Simulation summary

crystal; symmetry; system; theory; remark; result
IrWNb6; Amm2; neutral Vac_{Nb} defect (site 2 of 4), pure-element reservoirs, 32-atom supercell; N12; doubtful: it includes the strain energy of another functional's geometry; defect formation enthalpy ΔHf 2.7 eV
La2Sr2O5; Cmce; Ba_{La} defect, 1/8 substitution; HSE; doubtful: a hybrid seldom loses a moment, so this one has probably kept a false state from its start; "calculated largest eigenvalue gap in the neighborhood of the Fermi level 4.879 eV; calculated electronic gap between occupied and empty levels 0.000 eV; net μ_spin per cell 0.000 μB; highest spin moment of any atom 0.001 μB"
BaCaAs2; P-6m2; (11-20) surface, 7.1 Å film; r²SCAN; -; surface energy per unit area 0.8 J/m2
MoTe2 (molybdenum ditelluride); -; Al_{Mo} defect in a sheet, 1/12 substitution; HSE; doubtful; "calculated largest eigenvalue gap in the neighborhood of the Fermi level 0.831 eV; calculated electronic gap between occupied and empty levels 0.831 eV"
ZnYMgCa; -; (110) film, thickness: approx. 10 Å; GGA-PBEsol; -; vacuum work function 3.2 eV
SrPt2GaGe; P4/nmm; (100) surface, 6.5 Å film; HSE; doubtful: it includes the strain energy of another functional's geometry; surface energy per unit area 0.9 J/m2
vacancy-ordered double perovskite rubidium hexachlorostannate; -; Sr_{Rb} defect, 1/8 substitution; MACE-MPA-0 (machine-learned potential); -; energy of substitution -1.9 eV
Cu2PdPt8; C2/m; -; GGA-PBEsol; -; formation energy per atom -0.1 eV per atom
InAgAuCa; F-43m; -; GGA-PBEsol; -; formation energy per atom -0.5 eV per atom
Sn4Ge5Si7; Cm; C_{Si} defect (site 1 of 7), 1/14 substitution; PET-MAD-S 1.6 (machine-learned potential); -; energy of substitution 2.1 eV
TiZr2NaF11; C2/m; neutral O_{i} defect, 30-atom host supercell; r²SCAN; -; "net μ_spin per cell 2 μB; highest spin moment of any atom 0.791 μB"
In3Au8; C2/m; Ag_{In} defect (next to 11 Au and 1 In), 1/9 substitution; r²SCAN; -; energy of substitution 0.2 eV
Sc2In2Al2GaN7; Cm; -; HSE; doubtful: the cell and its end members may not have kept one structure; mixing energy relative to Sc2In2Ga3N7 and Sc2In2Al3N7 in the Cm structure 1.610 meV atom⁻¹
PtCaAs; P-6m2; neutral Vac_{As} defect, 24-atom host supercell; AM05; doubtful; DOS near EF (about ±0.4 eV) 0.473 states/eV per atom
Cu2NiSc3; Cmmm; -; DFT-LDA; -; calculated band-gap energy 0.0 eV
TiTlCs2Cl6; R-3; -; GGA-PBEsol; -; highest spin moment of any atom 0.822 μB
Pd4RhSc5; P4/mmm; neutral Vac_{Pd} defect (8-fold site), pure-element reservoirs, 40-atom supercell; PET-MAD-S 1.6 (machine-learned potential); doubtful: a label or description may not fit the structure that was computed; defect formation enthalpy ΔHf 2.5 eV
IrCoSi4; P4/mmm; Pt_{Ir} defect, 1/4 substitution; GGA-PBEsol; -; energy of substitution -0.1 eV
Ni2Pd2GeSi; P4mm; Au_{Ni} defect, 1/8 substitution; r2SCAN+rVV10; -; energy of substitution 1.8 eV
Mo8Ru; I4/mmm; (110) surface, 19.8 Å film; GGA-PBEsol; -; surface energy per unit area 3.2 J/m2
Bi4CuAu5; I4; -; GGA-PBEsol; -; "elastic tensor component C33 135.3 GPa; elastic tensor component C44 16.70 GPa; νH 0.391; longitudinal sound velocity vl (polycrystalline) 2.954 km/s; polycrystalline shear wave velocity 1.252 km/s; elastic Debye temperature θD 150.4 K"
WMo2Ru5; Fmm2; neutral B interstitial, 32-atom cell, from the pure elements; r2SCAN+SOC; doubtful: it includes the strain energy of another functional's geometry; defect formation enthalpy ΔHf 0.1 eV
Ni2Au3CuSn6; P-31m; -; GGA-PBEsol; -; "elastic tensor component C33 186.2 GPa; elastic tensor component C44 55.27 GPa; νH 0.330; longitudinal sound velocity vl (polycrystalline) 3.890 km/s; polycrystalline shear wave velocity 1.962 km/s; elastic Debye temperature θD 243.2 K"
ScAl3N4; P-43m; -; GGA-PBEsol; -; average volume per atom 11 Å^3/atom